{"compound": "3C-SiC crystal (F-43m) with 1.5×10²¹ zinc atoms per cubic centimeter incorporated on 3.12% of its carbon sites", "system": "neutral dopants on a regular lattice, r2SCAN cell of the dopant-free crystal, SOC off", "method": "TASK on r²SCAN geometries", "remark": "not checked against measurements; the valence band edge is ill-defined", "computed band centre of the majority-spin Zn p impurity band in the band gap above the VBM [eV]": 1.24, "computed lowest energy of the majority-spin Zn p-like state in the forbidden gap, measured from the valence-band maximum [eV]": 0.90, "computed upper band edge of the in-gap Zn p level (majority spin) above the VB edge [eV]": 1.51, "filling fraction of the majority-spin Zn p impurity level within the gap [%]": 100, "Zn weight of the majority-spin Zn p gap level [%]": 29}